Cs2PdIrO6 (P-3m1); r²SCAN; average net Bader charge per Cs atom: 0.91 e; average net Bader charge per Pd atom: 1.40 e; average net Bader charge per Ir atom: 2.16 e; average net Bader charge per O atom: -0.90 e
Y2PCl2 (P-3m1); r²SCAN+rVV10; density of states at the Fermi energy: 0.24 per eV per atom
LiSi2BO6 (P21); r²SCAN; electron occupation of the 3p subshell per silicon atom: 0.9; occupied Si 3p band centre relative to the VBM: -4.81 eV; electron occupation of the 2p subshell per boron atom: 1.0; occupied B 2p band centre relative to the VBM: -5.45 eV; electron occupation of the 2p subshell per oxygen atom: 5.1; occupied O 2p band centre relative to the VBM: -2.90 eV
AgScTe2 (P-4m2); r²SCAN+rVV10; average net Bader charge per Ag atom: -0.09 e; average net Bader charge per Sc atom: 1.66 e; average net Bader charge per Te atom: -0.78 e
Ba2HI2F (P-4m2); r²SCAN+rVV10; computed minimum vertical band gap in the presence of SOC: 3.86 eV
La8CoCu2 (C2/m); r²SCAN; avg. Bader vol. (La): 32.9 Å^3; avg. Bader vol. (Co): 24.7 Å^3; avg. Bader vol. (Cu): 27.8 Å^3
Hf12Al3Sn (P4/mmm); r²SCAN; density of states at the Fermi level with spin-orbit coupling: 0.75 per eV per atom
AgAu3S2 (R-3m); r²SCAN+rVV10; G: 7.1 GPa; E-modulus: 20.2 GPa; Poisson's coefficient ν: 0.43; density: 9.31 g/cc; incompressibility K: 33.5 GPa; universal anisotropy index A^U: 8.7